r2SCAN predicts that Lomer edge dislocation with an Al interstitial in silicon (Si) (Fd-3m) (Burgers vector 1/2⟨110⟩, line along ⟨110⟩, glide plane (001), core structure: 5/7 ring, one defect per 15.4 Å of line) (remark: this method missed its lab check; the crystal between the cell's cores is strongly sheared) has a defect–dislocation interaction energy at EF = Eg/2 above the VBM, attraction counted as positive, charge -1 at the core and +1 in bulk of 1.47 eV and a defect–dislocation binding energy for q = +1, positive for attraction of 1.15 eV.

r2SCAN on PBEsol geometries gives Mo-site Ru impurity at the screw dislocation (b = 1/2⟨111⟩) in molybdenum (Mo) (Im-3m) (Burgers vector 1/2⟨111⟩, line along ⟨111⟩, one defect per 8.1 Å of line) (remark: this method missed its lab check in other metals) a defect–dislocation interaction energy, with attraction counted as positive of 0.55 eV.